When substitutional Zn on the Y site in cubic yttrium sesquioxide (on Y bonded to 6 O at 2.28 Å on average, magnetization 3 μB per cell at charge +2 and 2 μB per cell at charge +1, not the lowest-energy form at charge +1) is calculated with DD-r²SCAN (remark: the same atoms are lower as another defect; the spin is unsure; the host itself traps this carrier about as well), the ε(+2/+1) − Ev is 1.24 eV and the Ec − ε(+2/+1) is 5.57 eV.
We ran r2SCAN on vacancy-assisted Ir migration in HfC (hafnium(IV) carbide) (Fm-3m) (substitutional on the Hf site, paired with V_Hf) and found that its QB(Ir, TS) from Bader charge analysis is -0.10 e, its μ(Ir) at the transition state is 0 Bohr magnetons, its relaxation volume ΔV_rel at the transition state is 4.0 Å^3 and its closest Ir-C contact in the saddle-point configuration is 1.97 Å.
We ran rev-vdW-DF2 on CH₃CH(CH₃)OH on Mo(110) in the presence of preadsorbed acac (2.3 ligands/nm²) (1.75 nm² cell, acac: acetylacetonate) (remark: the layer has a lower arrangement that the search missed) and found that its q_Bader(ads) is -0.03 e, its change in work function due to adsorption is -0.35 eV and its ω_max of the adsorbate (harmonic) is 3313 cm-1.
We ran ωB97X-D3(BJ) on gaseous Ni(C2H5)2 and found that its dipole moment is 1.90 D.
We ran rev-vdW-DF2 with spin-orbit coupling on an antiparallel bilayer of CdI2-type ZnBr2 on SnSe2 in AbC AcB stacking (sites lettered from the bottom, anions in capitals, strained to a common lattice) (remark: not checked against measurements) and found that its zone-center VBM energy with the top-side vacuum level set to zero is -5.857 eV, its layer 1 contribution to the VBM (layers counted from the bottom) is 100 %, its layer 2 contribution to the VBM (layers counted from the bottom) is 0.00 %, its M-point conduction-band minimum (CBM) measured from the upper-surface vacuum level is -5.242 eV, its wavefunction weight on layer 1 from the bottom at the conduction band edge Ec is 97 % and its wavefunction weight on layer 2 from the bottom at the conduction band edge Ec is 3 %.
We ran r2SCAN on an O atom (bonded to 3 In at 2.09 to 2.11 Å) in a-InGaZnO (In:Ga:Zn = 10:1:1) (pristine, quenched model 5) (remark: such values missed their lab check; a learned potential made the glass) and found that its oxygen-17 quadrupolar coupling C_Q is 5.18 MHz and its quadrupolar asymmetry parameter ηQ is 0.88.
When an O atom (bonded to 2 In and 1 Ga; 2.79 Å from the defect) at interstitial H (charge +1; as a hydroxyl; nearest metals Zn at 2.4 Å, Ga at 2.4 Å, In at 2.4 Å, In at 2.5 Å and Zn at 2.6 Å) in a-InGaZnO (In:Ga:Zn = 5:1:3) is calculated with r2SCAN (remark: such values missed their lab check; a learned potential made the glass), the oxygen-17 quadrupolar coupling C_Q is 5.36 MHz and the quadrupolar asymmetry parameter ηQ is 0.13.
We ran r²SCAN ΔSCF on HSE06 geometries on a Si atom (bonded to 1 O at 1.69 Å, 1 N at 1.75 Å and 2 Si at 2.33 to 2.36 Å; bonded to the added O; 1.2 Å into the Si from the interface) at a regular Si-Si bond with added H and OH (charge 0; 1.0 Å into the Si from the interface) in a stack of SiO₂/Si(001) system with nitrogen incorporation (remark: atoms' shifts narrowly missed their lab check; one small model of the interface; the frozen core made Si's shifts 12% too large in test molecules) and found that its Si 2p binding energy minus its mean over interior atoms of the silicon without the defect is 1.54 eV.
When the reaction Ru(dmpd)2* → Ru(CH3C(CH2)CC(CH2)CH3)(dmpd)* + H* on Ru(10-11) (dmpd: 2,4-dimethylpentadienyl) is calculated with RPBE//rev-vdW-DF2 (remark: the barrier may be far too high, as the path may not begin at the reactant's lowest pose; the reactant is unbound in this method, so this means little), the Ea from the adsorbed reactant is 0.93 eV.
We ran optB86b-vdW on r²SCAN geometries on Ta in solid solution in NbN (niobium(III) nitride) (P-6m2) (chemical potentials bounded by the elemental phases or spontaneous vacancy formation, competing compounds not considered) (remark: the same calculation in r2SCAN missed its lab check) and found that its equilibrium activation energy Q for diffusion via Nb vacancies in the Nb-rich limit, measured from its lowest-energy site is 6.84 eV and its activation energy for Nb-vacancy-mediated diffusion at equilibrium under N-rich conditions, referenced to the most stable site is 4.17 eV.
We ran rev-vdW-DF2//r²SCAN+rVV10 on SiH3(NMe2) adsorbed on bare 4H-SiC(11-20) (undissociated, 0.93 molecules/nm²) (remark: the same calculation in r2SCAN+rVV10 missed its lab check; at best metastable, as a reacted form is lower in r2SCAN+rVV10) and found that its energy of adsorption, negative when adsorption is favorable is -1.60 eV.
When the product complex of the gas-phase protolysis YCp3 + HCl → YCp2Cl + CpH (singlet state) is calculated with r²SCAN-D4//ωB97X-D3(BJ) (remark: not checked against measurements), the relative enthalpy at 298 K (vs. separated reactants) is -109.3 kJ/mol.
When the reaction IrCp(CO)2* → Ir(cyclo[CCHCHCHCH])(CO)2* + H* on Si-terminated IrSi(011) (axes b < a < c) is calculated with harmonic transition-state theory on rev-vdW-DF2 (remark: this method missed its lab check on barriers; an adsorbate's ring lies on the surface, and has nearly left its metal), the common logarithm of the rate constant of the back reaction in s⁻¹ per site, at 300 °C and unit coverages is 1.3.
When an H on metal at an O vacancy holding one H (charge -1; with two electrons trapped on metals) in amorphous Ga-Zn oxide (Ga:Zn = 1:1) is calculated with r2SCAN (remark: such values missed their lab check, which had only other elements; a learned potential made the glass; some sites may ionize in a larger cell; some sites aren't minima in HSE06; some sites include a lasting rearrangement of the glass), the mean ²H abs(C_Q), 11 sites bonded to 1 Ga and 1 Zn is 0.067 MHz and the mean absolute value of C_Q(H-2) over the 8 sites bonded to 2 Zn is 0.070 MHz.
We ran HSE06 on substitutional Ag on the Ga site in zinc-blende gallium(III) antimonide (remark: a further charge may be stable) and found that its maximum stable charge state is 0.00 e and its lowest stable charge state is -2 e.
We ran r²SCAN on r²SCAN+rVV10 geometries on a surface O atom (bonded to Si, and to Zn of the adsorbate; 0.4 Å below the adsorbate-free surface's top heavy atom) beside the adsorbed product of the step O-ZnCl* + Sb(SiMe3)3 → O-Zn(Sb(SiMe3)2)* + SiMe3Cl (earlier: ZnCl2 binds at O-H and loses Cl as HCl) on (101) surface of α-cristobalite SiO₂ with a single-silanol density of 4.9 nm⁻² (coverage = 0.61/nm2) (remark: the product may have lower forms) and found that its initial-state Bader charge of O (no core hole) is -1.48 e.